DFT results

With DFT (PBEsol), we obtain for MoZr2N3 in P-3m1 a volume per atom of 11.1 Å³/atom. Calculations on GeSe2 in Ibam (on the lattice of SiSe2) with r2SCAN+rVV10 yield a hole effective mass (harmonic mean over directions) of 1.404 m_0.